DFT results

* hydroxylated wurtzite-phase ZnO(10$\bar{1}$0) carrying 3.0 terminal and 3.0 bridging OH with 3.0 co-adsorbed H$_2$O per nm², Mo atom (in F6Mo; bonded to 6 F, and to O of the surface) of reacted MoF6 (turned into F6MoO (with O from the slab, on Zn)), coverage 0.75 per nm²: HSE06 ΔSCF on r2SCAN+rVV10 geometries (remark: its lab check passed, but had no case like this; its calibration, in a metal, may not carry over; other products may be lower; less sure, as electrons probably drifted into a level that the hole pulls down; functionals disagree widely; less sure for a transition metal in a compound) Mo 3d5/2 binding energy (referenced to the vacuum level of the adsorbate-free surface, calibrated to one measured line) 239.65 eV
* [TiCl$_2$(OH)$_3$(H$_2$O)]²⁻ anion in water, octahedral, doublet: B3LYP-D4/C-PCM with 12 explicit outer waters d$_{avg}$(Ti–Cl) 2.793 Å, average Ti–OH bond length 1.964 Å, mean bond length ⟨Ti–O$_w$⟩ 2.182 Å, no. of H-bonds donated to outer H₂O 3, number of hydrogen bonds accepted from outer-sphere water molecules 10
* hydroxylated anatase TiO2(001), with 4.7 terminal OH per nm², C atom (in C7H18NSi, which has no bond to the surface; bonded to 3 H and Si; C-Si 1.85 Å; one of 2 alike) of reacted trimethyl(pyrrolidino)silane (turned into C7H18NSi (with H from the slab, with no bond to the surface)), coverage 0.78 per nm²: PBEsol ΔSCF on r2SCAN+rVV10 geometries (remark: not checked against measurements; the real surface's full reconstruction is left out; other products may be lower) core-level C 1s binding-energy shift (relative to C bonded to 3 H and Si in gaseous SiMe3(NC4H8)) 0.72 eV
* Si2N2O (space group Cmc21), Cr on Si's site, charge +1, spin 1/2, about C1 symmetry, nucleus: Si with 1 O at 1.61 Å and 3 N at 1.71 to 1.77 Å, 3.02 Å from the atom with the most spin: PBEsol on HSE06 geometries (remark: the isotropic part lacks core polarization) ²⁹Si Fermi contact term -33.0 MHz, axial component b of the ²⁹Si hyperfine tensor (A∥ = a + 2b) -2.49 MHz
* SiGe (space group F-43m) doped with S to 1.5×10²¹ cm⁻³ (6.25% substitution of Ge), ordered alloy, periodic array of neutral dopants, at the undoped r2SCAN lattice, no spin-orbit coupling: LAK on r2SCAN geometries (remark: not checked against measurements; its carriers are neither clearly free nor bound) theoretical gap between occupied and unoccupied bands of the doped supercell at the sampled k-points 0.104 eV
* CH2CF2 adsorbed on Ir(100): optB88-vdW//rev-vdW-DF2 (remark: the same calculation in rev-vdW-DF2 missed its lab check) adsorption energy, with more negative values meaning stronger binding -1.65 eV, energy of formation from CH$_4$(g), HF(g) and H$_2$(g) 2.02 eV
* Al(CH$_3$)$_3$ on the Al/Ni-terminated (110) surface of NiAl at an initial CH$_3$ coverage of 7.5 nm⁻², 0.94 nm² cell: RPBE//rev-vdW-DF2 (remark: the same calculation in rev-vdW-DF2 missed its lab check on clean surfaces; the layer has a lower arrangement that the search missed; it binds differently on the clean surface) shift in adsorption energy vs. the clean surface (positive if weaker) 0.11 eV
* amorphous In-Ga-Zn oxide (In:Ga:Zn = 1:2:1), In atom (bonded to 6 O; to 5 O without the defect; 3.57 Å from the defect) at an O vacancy (charge 0; the missing O was bonded to 1 In and 2 Ga; nearest metals Ga at 1.6 Å, In at 1.9 Å, Ga at 2.4 Å, Zn at 2.8 Å and In at 3.6 Å): r²SCAN (remark: not checked against measurements; a learned potential made the glass; with the core hole its sign may differ) ΔE$_B$(In 1s, initial state) with respect to the pristine-film In average -0.10 eV, initial-state indium 1s core-electron binding energy minus that of the same atom without the defect 0.16 eV
* wurtzite AlN (space group P63mc), S on N's site next to a vacancy of N, charge -1, spin 1/2, about C1 symmetry: r2SCAN on HSE06 geometries total net spin on aluminum atoms 0.71 electrons, total net spin on nitrogen atoms 0.28 electrons, total net spin on sulfur atoms 0.01 electrons
* one Zn adatom on H/Si(100)-(2×1) with H–Si–Si–H dimers: transition-state theory on r2SCAN+rVV10 (remark: this method missed its lab check on barriers; the prefactor is assumed, and may be tenfold off) single-path hopping rate in the second most favourable direction at 25 °C 4.5e+09 s⁻¹, single-path hopping rate in the second most favourable direction at 100 °C 2.1e+10 s⁻¹, single-path hopping rate in the second most favourable direction at 250 °C 1.2e+11 s⁻¹, single-path hopping rate in the second most favourable direction at 400 °C 3.2e+11 s⁻¹
* zinc-blende Si$_{0.5}$Ge$_{0.5}$ (space group F$\bar{4}$3m, #216), V$_{\mathrm{Ge}}$–V$_{\mathrm{Ge}}$ center, an ordered alloy, net spin 0 μB at charge 0 and 1 μB at charge -1: DD-r2SCAN (remark: the same atoms are lower as another defect; the spin is unsure; may be a broken-symmetry spin state; such values missed their lab check) PL band width W(0 K) for electron capture by the 0 state 0.12 eV, luminescence band width at 0 K for capture of a hole by the defect with charge -1 0.09 eV
* gas-phase protolysis Pt(MeCp)(CH3)(OH)2 + H2O → Pt(MeCp)(OH)3 + CH4: PW6B95-D3(BJ)//ωB97X-D3(BJ) (remark: the same calculation in ωB97M-V missed its lab check on activation energies) Δ‡H at 298 K (singlet PES, referenced to separated reactants) 198.3 kJ mol⁻¹
* HfZrO4 (space group Pc), Sc on Hf's site next to Y on Zr's site, polar orthorhombic phase, Hf and Zr in alternate (001) planes, charge -1, spin 1/2, about C1 symmetry, nucleus: Hf with 7 O at 2.03 to 2.26 Å, 4.55 Å from the atom with the most spin: HSE (remark: this charge is never the stable one; the isotropic part lacks core polarization) isotropic hyperfine coupling constant of ¹⁷⁷Hf 4.32 MHz, ¹⁷⁷Hf anisotropic hyperfine parameter b (A∥ = a + 2b) 1.61 MHz
* five-coordinate site of ScF$_3$(100), ligand transfer F* + SiCl(CH3)3 → Cl* + SiF(CH3)3, which hands Cl to a top Sc atom (originally bonded to 5 F), 1.62 nm² cell: ωB97M-V//r2SCAN+rVV10 (remark: r2SCAN+rVV10 missed its lab check on barriers; a more strongly bound state lies off this path) effective activation energy E$_a$,eff (largest uphill climb from any state to a later one, desorption included) 0.85 eV
* HfO2 (space group Pca21), Si on Hf's site next to a vacancy of O, charge +2, at a 3-fold site of O, C1 symmetry: PBEsol at r2SCAN's lattice (remark: the structure may be metastable in r2SCAN) ⟨d(Si–O)⟩ over 4 O neighbors of the defect Si 1.698 Å
* amorphous oxide of In and Zn in the atomic ratio 2:1, In atom (neighbours O at 2.05, 2.11, 2.12, 2.20 and 2.33 Å; nearest metal Zn at 3.03 Å; 2.74 Å from the defect) at interstitial H (charge +1; as a hydroxyl; nearest metals In at 2.6 Å, In at 2.6 Å, In at 2.7 Å, Zn at 2.8 Å and Zn at 2.9 Å): LAK ΔSCF on r2SCAN geometries (remark: not checked against measurements; a learned potential made the glass; without the cell's charged background, about 0.2 eV higher per unit of positive charge) In 3d binding energy relative to the average for indium in the defect-free film 0.32 eV
* HfO2 on Si(001), O atom (bonded to 3 Hf at 2.03 to 2.16 Å; 4.6 Å from the defect's centre; 4.4 Å into the amorphous HfO2 from the interface) at a Si dangling bond (backed by three Si) with added O (charge -1; 0.1 Å into the amorphous HfO2 from the interface) in a stack: PBEsol ΔSCF on HSE06 geometries (remark: atoms' shifts narrowly missed their lab check; one small model of the interface) O 1s binding energy shift with respect to the same atom without the defect -0.43 eV, O 1s binding-energy shift excluding final-state screening, vs. the same atom with no defect -0.33 eV, contribution of final-state screening to the oxygen 1s XPS shift compared with the same atom without the defect -0.10 eV
* amorphous In-Ga oxide (In:Ga = 1:2), O atom (neighbours Ga at 1.83 Å (which has 3 O), Ga at 1.85 Å (4 O), Ga at 2.19 Å (4 O); 1.78 Å from the defect) at an O vacancy holding one H (charge 0; as H on metal; the missing O was bonded to 3 Ga; nearest metals Ga at 1.6 Å, Ga at 2.2 Å, Ga at 2.6 Å, Ga at 2.8 Å and Ga at 3.1 Å): HSE06 on r2SCAN geometries (remark: not checked against measurements; a learned potential made the glass; this form is never the stable one in HSE06) ¹⁷O isotropic hyperfine coupling constant -48.4 MHz, principal ¹⁷O hyperfine coupling constant of smallest magnitude -31.6 MHz, intermediate-magnitude principal value of the ¹⁷O hyperfine tensor -32.7 MHz, ¹⁷O hyperfine principal value (largest in magnitude) -81.0 MHz
* Ge–Ge bond scission by OH⁻ in water for the germanium model cluster GeH$_2$(GeH$_3$)–GeH$_3$, no further explicit waters, etchant at 1 mol/L, an alternative to the lowest path found, direct path with no adduct: PBE0-D3(BJ)/SMD//B3LYP-D4 (remark: this method missed its lab check; with so few waters the barrier may be far off; ωB97M-V's barriers for Ge and SiGe are far above those from measured etch rates) maximum Gibbs energy rise from the reactants or any minimum to a later transition state at 25 °C 68.7 kJ mol⁻¹
* zinc-blende ZnS (space group F-43m), Ag on Zn's site next to interstitial H, charge 0, C3v symmetry, local vibrational mode: the 4th highest of 4, mostly of atoms other than the defect's H, in a phonon gap: r²SCAN (remark: its lab check passed, but had no case like this) harmonic frequency 230 cm^-1, harmonic wavenumber with deuterium substituted for the hydrogen atom of the defect 227 cm^-1, ω$_{harm}$ (³²S → ³⁴S, one atom 1.37 Å from the defect H) 225 cm^-1
* pristine InAs(110) surface, etch step *InBr2 + Br2(g) → *InBr2-Br + Br (on 1 As), where Br is shared with In (Br2 splitting its Br-Br bond; once the site has reacted with 2 Br2), 1.57 nm² cell: RPBE//r2SCAN+rVV10 (remark: not checked against measurements; a higher saddle may lie on the way; a lower path may exist; the saddle covers only a later part of the step; the saddle covers only part of the step; the saddle may be that of another motion) backward reaction barrier 1.86 eV
* amorphous InGaZnO4, reaction Ga-O + NH3 → Ga-NH2 + H-O of one molecule with one Ga-O bond, at one 2 Å bond picked for a low transition state, with the attacked Ga bonded to 5 O, and the leaving O to 2 Ga and 2 In at angles of 93°, 100° and 121° to the bond: PBE0-D3(BJ) on r2SCAN+rVV10 geometries (remark: the same calculation in r2SCAN+rVV10 missed its lab check on reaction energies; a learned potential made the glass; other bonds change too; the search is unsure in glasses with a metal; the attacked bond doesn't fully break) product-state energy with the free molecule plus empty glass as the zero of energy (negative = more stable) 0.16 eV
* reaction Cu(dmap)2* → Cu(dmap)* + dmap* on Al-terminated θ-CuAl2(001) precovered with 2.7 CH3CH(CH2)CH3 per nm², 1.83 nm² cell, dmap: 1-dimethylamino-2-propoxide: harmonic transition-state theory on r2SCAN+rVV10//rev-vdW-DF2 (remark: the same calculation in rev-vdW-DF2 missed its lab check on clean surfaces' barriers; the surface itself rearranges; the layer rearranges into a higher form than its reference, and a lower one may exist; the search may have missed a lower arrangement of the layer; may be too fast, as any rise to the separated fragments isn't counted) log10 k$_f$(200 °C) in s⁻¹ 11.2, log10 k$_f$(300 °C) in s⁻¹ 11.3, log10 k$_f$(400 °C) in s⁻¹ 11.5
* Ta$_2$N (space group P$\bar{3}$1m, #162), vacancy-mediated scandium diffusion, on Ta's site, paired with a vacancy of Ta: r²SCAN (remark: this method missed its lab check) E$_a$ for diffusion at constant c$_v$ 3.76 eV